Si(001)-(2×1):H at an in-plane strain of −3.0%, reaction SiH2(g) + H* → SiH3* (insertion in a surface bond) at a surface Si atom, 2.22 nm² surface cell by r2SCAN+rVV10 (remark: a structure isn't fully relaxed) => ZPE correction to the adsorption energy of the unreacted adsorbed state 0.10 eV, change in zero-point energy from the separated reactants to the product 0.15 eV
H/Ge(111), reaction SiH3(g) + H* → SiH4(g) (abstraction by a radical) at a surface Ge atom, 1.25 nm² surface cell by r2SCAN+rVV10 (remark: other bonds change too) => ZPE correction to the adsorption energy of the unreacted adsorbed state 0.09 eV